Simulation summary

crystal; space group; method; energy relative to the composition-weighted average of TiSiO4 and ZrSiO4 in their C2 forms [meV atom⁻¹]
ZrTiSi2O8; P1; PET-OMat-S (machine-learned potential); 3.639